DFT results

N2 adsorbed on Si-terminated CoSi2(111) | optB88-vdW//rev-vdW-DF2 (remark: the same calculation in rev-vdW-DF2 missed its lab check on binding energies) | harmonic Gibbs free energy of adsorption at 10 Pa and 200 °C 0.73 eV | harmonic Gibbs free energy of adsorption at 10 Pa and 300 °C 0.90 eV | harmonic Gibbs free energy of adsorption at 10 Pa and 400 °C 1.06 eV
ZrSn₂ (Fddd, #70), relaxed using the r2SCAN functional, a the shortest axis and c the longest | r2SCAN + SOC | product of bulk resistivity and electron mean free path for current along a, with constant mean free path 16.2 ×10⁻¹⁶ Ω m² | product of bulk resistivity and electron mean free path for current along b, with constant mean free path 19.1 ×10⁻¹⁶ Ω m² | ρ₀λ product along c (constant mean free path approximation) 19.8 ×10⁻¹⁶ Ω m² | resistivity × mean free path (constant MFP, based on direction-averaged conductivity) 18.2 ×10⁻¹⁶ Ω m²